Calculations on Pt3 V2 Zn1 (P4/mmm) (under uniaxial strain of +0.75% in the [001] direction) with DFT (PBEsol) (remark: without LO-TO splitting) yield a maximum zone-center phonon frequency (no LO-TO splitting) of 308 cm^-1.
With PET-OMAD-S (machine-learned potential), we obtain for Ge7 S2 Se2 Te3 (C2/m) (remark: without LO-TO splitting) a maximum zone-center phonon frequency (no LO-TO splitting) of 190 cm^-1.
Calculations on Fe3Zn (Pm-3m) with MACE-MPA-0 (machine-learned potential) (remark: without LO-TO splitting) yield a maximum zone-center phonon frequency (no LO-TO splitting) of 231 cm^-1.
With r2SCAN meta-GGA, we obtain for Cu1 Ti1 Zr1 (I4mm) (remark: without LO-TO splitting) a maximum zone-center phonon frequency (no LO-TO splitting) of 263 cm^-1.
With HSE06 hybrid DFT, we obtain for Fe1 Li1 O6 Ti2 (R3) (remark: not the ground state; without LO-TO splitting) a maximum zone-center phonon frequency (no LO-TO splitting) of 759 cm^-1.
With DFT (PBEsol), we obtain for Al4 N1 P1 Sb2 (Amm2) (remark: without LO-TO splitting) a maximum zone-center phonon frequency (no LO-TO splitting) of 536 cm^-1.
With DFT (PBEsol), we obtain for Ta5 W1 (P-3m1) (8 GPa) (remark: without LO-TO splitting) a maximum zone-center phonon frequency (no LO-TO splitting) of 191 cm^-1.
Calculations on LaHgS2 (Pmma) with N12 (remark: without LO-TO splitting) yield a maximum zone-center phonon frequency (no LO-TO splitting) of 222 cm^-1.
With DFT (PBEsol), we obtain for Ca1 Cl1 N1 Sr1 (R3m) (remark: without LO-TO splitting) a maximum zone-center phonon frequency (no LO-TO splitting) of 411 cm^-1.
With DFT (PBEsol), we obtain for Al2 In1 P3 (P3m1) (2 GPa) (remark: without LO-TO splitting) a maximum zone-center phonon frequency (no LO-TO splitting) of 449 cm^-1.
Calculations on B4 Fe1 W1 (Immm) with DFT (PBEsol) (remark: without LO-TO splitting) yield a maximum zone-center phonon frequency (no LO-TO splitting) of 873 cm^-1.
With HSE06 hybrid DFT, we obtain for Ca3 Pb1 Sn2 Te6 (C2/m) (+1% biaxial strain parallel to (001)) (remark: without LO-TO splitting) a maximum zone-center phonon frequency (no LO-TO splitting) of 162 cm^-1.
With GFN1-xTB (tight binding), we obtain for In7PAs6 (R3m) (remark: without LO-TO splitting) a maximum zone-center phonon frequency (no LO-TO splitting) of 337 cm^-1.
Calculations on Mg1 Pt1 Sc1 (Cmcm) (-3% biaxial strain parallel to (001)) with HSE06 hybrid DFT (remark: without LO-TO splitting) yield a maximum zone-center phonon frequency (no LO-TO splitting) of 369 cm^-1.
With rVV10, we obtain for LiMn3S4F2 (P-3m1) (+1% uniaxial strain along [11-20]) (remark: without LO-TO splitting) a maximum zone-center phonon frequency (no LO-TO splitting) of 345 cm^-1.
Calculations on Cu2 Mo1 (I4/mmm) with DFT (PBEsol) (remark: without LO-TO splitting) yield a maximum zone-center phonon frequency (no LO-TO splitting) of 236 cm^-1.
With r2SCAN meta-GGA, we obtain for Ga1 In1 O4 Zn1 (R3m) (under uniaxial strain of +1% in the [0001] direction) (remark: without LO-TO splitting) a maximum zone-center phonon frequency (no LO-TO splitting) of 638 cm^-1.
With r2SCAN meta-GGA, we obtain for tau-MnAl (P4/mmm) (remark: without LO-TO splitting) a maximum zone-center phonon frequency (no LO-TO splitting) of 326 cm^-1.
Calculations on Hg1 Mg1 S2 (Pmc2_1) with r2SCAN meta-GGA (remark: without LO-TO splitting) yield a maximum zone-center phonon frequency (no LO-TO splitting) of 347 cm^-1.
Calculations on La1 Ni2 P2 (I4/mmm) with PET-OMAD-S (machine-learned potential) (remark: without LO-TO splitting) yield a maximum zone-center phonon frequency (no LO-TO splitting) of 307 cm^-1.
With MACE-MPA-0 (machine-learned potential), we obtain for Cd1 Cu2 Ge1 Se3 Te1 (Cm) (under uniaxial strain of +0.5% in the [010] direction) (remark: without LO-TO splitting) a maximum zone-center phonon frequency (no LO-TO splitting) of 224 cm^-1.
With PET-OMat-S (machine-learned potential), we obtain for Ta4W (I4/m) (remark: without LO-TO splitting) a maximum zone-center phonon frequency (no LO-TO splitting) of 157 cm^-1.
Calculations on delafossite YCuO2 (R-3m) (under uniaxial strain of +1% in the [11-20] direction) with r2SCAN meta-GGA (remark: without LO-TO splitting) yield a maximum zone-center phonon frequency (no LO-TO splitting) of 678 cm^-1.
With PET-OMat-S (machine-learned potential), we obtain for Ga1 Gd1 Ir3 Y1 (R3m) (remark: without LO-TO splitting) a maximum zone-center phonon frequency (no LO-TO splitting) of 263 cm^-1.